Formula; Space group; Functional; Average atomic basin volume of platinum from Bader analysis [Å^3]; Average atomic basin volume of tin from Bader analysis [Å^3]; Average atomic basin volume of antimony from Bader analysis [Å^3]
SnPtSb; #14; DFT-r2SCAN; 23.9; 21.8; 24.8